cubic AlSc (Pm-3m, no. 221), Cd impurity, rich limits from the elemental reference phases or the onset of spontaneous vacancy formation, neglecting secondary compound phases by optB86b-vdW on r2SCAN geometries (remark: the same calculation in r2SCAN missed its lab check; this route is in doubt) → Sc-rich equilibrium activation enthalpy of diffusion via V_Sc, with its most stable site as the zero of energy 4.33 eV, equilibrium activation energy for diffusion by the Al vacancy mechanism, relative to its most stable site (Sc-rich limit) 3.00 eV, equilibrium activation energy for diffusion by the Sc vacancy mechanism, relative to its most stable site (Al-rich limit) 1.56 eV, Al-rich equilibrium activation enthalpy of diffusion via V_Al, with its most stable site as the zero of energy 4.03 eV